We ran r2SCAN on TlCu4Ni2Se4 [C2/m] and found that its formation energy is -0.2 eV per atom. When a (101)-oriented surface of InRh12Sb10Se13 [P1] is calculated with RPBE, the adsorption energy of H by RPBE is -0.14 eV. When In2Se3 [P2_1/c] is calculated with r2SCAN+rVV10, the magnetic moment is 0.0 μB per atom. We ran r2SCAN on LaBe2PN4 [P3_121] and found that its magnetic moment is 0.0 μB per atom. When V6CN [C2/c] is calculated with r2SCAN, the density is 5.99 g/cm³, the energy above competing phases is 53 meV/atom, the cohesive energy is 5.64 eV/atom and the states at Fermi level is 0.54 per eV per atom. When RbTaNb2O8 [Cmcm] is calculated with r2SCAN+rVV10, the shear modulus is 18 GPa and the Young's modulus is 49 GPa. When a (0001)-oriented surface of ScMg2Rh3 [P-3m1] is calculated with r2SCAN, the work function is 4.2 eV. We ran r2SCAN on LiAg3F2 [P-3m1] and found that its formation energy is -1.5 eV per atom. When Sc3Ti4MoN8 [R-3m] is calculated with r2SCAN, the shear modulus is 182 GPa and the Young's modulus is 444 GPa. When KBa2PCl2 [P-3m1] is calculated with r2SCAN+rVV10, the formation energy is -2.1 eV per atom. We ran r2SCAN+rVV10 on the (110) surface of Ba2Sb [I4/mmm] and found that its surface energy is 0.6 J/m². When SrZnF4 [I4_1/a] is calculated with r2SCAN, the density is 4.41 g/cm³, the energy above competing phases is 18 meV/atom and the cohesive energy is 4.51 eV/atom. We ran r2SCAN on LiMg3Cu4Sb4 [P-43m] and found that its formation energy is -0.4 eV per atom. We ran PBEsol on a (21-31)-oriented surface of Hf12N13 [R-3] and found that its surface energy is 1.8 J/m². We ran r2SCAN+rVV10 on NiPtAl2 [Fm-3m] and found that its bulk modulus is 195 GPa. When AlSbSi2As8Te6 [R3] is calculated with r2SCAN+rVV10, the formation energy is -0.1 eV per atom.